amorphous Zr40Hf39Al21 oxynitride with 7% N by DFT-r2SCAN (remark: a learned potential made the glass) => static relative permittivity εr 20.5
amorphous niobium titanium tellurium oxide (Te/(Nb+Ti+Te) = 0.34, Ti/(Nb+Ti+Te) = 0.25) by r2SCAN+rVV10 (remark: a learned potential made the glass) => density 4.785 g cm⁻³, Young's modulus 67.2 GPa, average cation CN 5.10, mean bond length ⟨d⟩ 1.959 Å, E_form -2.38 eV/atom
amorphous S-As-Ge (35 at.% As and 9 at.% Ge, balance S) by r2SCAN with HSE06's shift (remark: a learned potential made the glass; this method failed a lab check: Tauc gap, between like materials) => calculated Tauc gap 2.04 eV
glassy Zr$_{0.58}$Hf$_{0.27}$La$_{0.15}$O$_{1.22}$N$_{0.47}$ by DFT-r2SCAN (remark: a learned potential made the glass) => static relative permittivity εr 26.6
amorphous silicon boron oxide (Si0.95B0.05O1.975) by DFT-r2SCAN (remark: a learned potential made the glass) => static relative permittivity εr 3.76
amorphous aluminum tantalum oxide (Ta/(Al+Ta) = 0.42) by r2SCAN with HSE06's shift (remark: a learned potential made the glass) => calculated Tauc gap 5.00 eV, n at 633 nm 1.873
amorphous Si65Ba30B5 oxynitride with 62% N by r2SCAN+rVV10 (remark: a learned potential made the glass) => mean bond length ⟨d⟩ 2.230 Å, E_form -1.88 eV/atom
amorphous Se-Ge-As (37 at.% Ge and 20 at.% As, balance Se) by a learned potential => density 4.555 g cm⁻³, number density 36.18 atoms/nm³, mean coordination number ⟨r⟩ 2.965
amorphous Ge25Sb13Ga11Te51 by a learned potential => density 5.500 g cm⁻³, number density 31.04 atoms/nm³, mean coordination number ⟨r⟩ 3.132
CuMo glass by DFT-r2SCAN (remark: a learned potential made the glass) => density 9.500 g cm⁻³, mean coordination 12.5, mean bond length ⟨d⟩ 2.717 Å, E_form 0.296 eV/atom
amorphous Se-Ge-Sb (13 at.% Ge and 7 at.% Sb, balance Se) by r2SCAN+rVV10 (remark: a learned potential made the glass) => density 4.404 g cm⁻³, Young's modulus 14.5 GPa, mean coordination 2.34, mean bond length ⟨d⟩ 2.421 Å, E_form -0.0729 eV/atom
amorphous boron potassium silicon aluminum oxide (K/(B+K+Si+Al) = 0.3, Si/(B+K+Si+Al) = 0.18, Al/(B+K+Si+Al) = 0.09) by r2SCAN with HSE06's shift (remark: a learned potential made the glass) => calculated Tauc gap 6.70 eV, n at 633 nm 1.499